o-hafnia (Pca21, #29), complex formed by substitutional Ti on the Hf site and a vacant O site, charge -2, spin 1, on the O site with 4 Hf at a mean 2.18 Å, about C1 symmetry, nucleus: Hf with 6 O at 2.06 to 2.32 Å, 3.32 Å from the atom with the most spin
functional: HSE06 hybrid DFT
remark: hardly checked against measurements for such a metal; the electron may be partly the host's own; the isotropic part lacks core polarization
isotropic ¹⁷⁷Hf hyperfine coupling a: -5.05 MHz
axial ¹⁷⁷Hf hyperfine coupling b (A∥ = a + 2b): 0.35 MHz